Computed values

Within r2SCAN, CoNi3 [P63/mmc] is found to have a unit-cell edge length a of 4.922 Å, a c lattice constant of 4.041 Å, a density ρ of 9.207 g cm⁻³ and a mean nearest-neighbour distance of 2.458 Å. Within LDA, TaSi₃C₂Ge₂ [P3m1] is found to have a ΔHf of 0.1 eV per atom.